[r2SCAN] ScZr2ZnN (P4/mmm, no. 123): lowest Γ-point phonon frequency excluding acoustic modes (imaginary reported as negative) = 131.3 1/cm
[PBEsol] Ra2AsI (R-3m): lowest Γ-point phonon frequency excluding acoustic modes (imaginary reported as negative) = 50.17 1/cm
[PBEsol] Ba2Zn3Ag (R-3m, no. 166): lowest Γ-point phonon frequency excluding acoustic modes (imaginary reported as negative) = 43.51 1/cm
[rev-vdW-DF2] WC-type ZrTe: lowest Γ-point phonon frequency excluding acoustic modes (imaginary reported as negative) = 202.7 1/cm
[PBEsol] LaCeIr2Ga6 (Amm2), +1% biaxial strain in the (001) plane: lowest Γ-point phonon frequency excluding acoustic modes (imaginary reported as negative) = 45.91 1/cm
[PET-OMAD-S (machine-learned potential)] La2Cu2GeSn (P-6m2, no. 187): lowest Γ-point phonon frequency excluding acoustic modes (imaginary reported as negative) = -48.29 1/cm
[HSE06] Ba2SrIn2 (P-3m1, no. 164): lowest Γ-point phonon frequency excluding acoustic modes (imaginary reported as negative) = 53.74 1/cm
[PBEsol] FeCo2Ga (Fm-3m, no. 225), (001) plane strained biaxially by +2.4%, remaining dimensions unchanged: lowest Γ-point phonon frequency excluding acoustic modes (imaginary reported as negative) = 195.2 1/cm
[PET-OMAD-S (machine-learned potential)] Mg2Y2LuIn (P-3m1, no. 164): lowest Γ-point phonon frequency excluding acoustic modes (imaginary reported as negative) = 68.03 1/cm
[PBEsol] Y2BiO2 (I4/mmm, no. 139), uniaxial [100] strain of +4.5%, laterally clamped: lowest Γ-point phonon frequency excluding acoustic modes (imaginary reported as negative) = 50.92 1/cm
[MEAM (force field)] MoPt3 (Pmmn, no. 59), (100) biaxial strain, ε = +1.6%: lowest Γ-point phonon frequency excluding acoustic modes (imaginary reported as negative) = 64.91 1/cm
[PBEsol] Ga2Al4N3As3 (Cm), +1.6% uniaxial strain along [100]: lowest Γ-point phonon frequency excluding acoustic modes (imaginary reported as negative) = 49.05 1/cm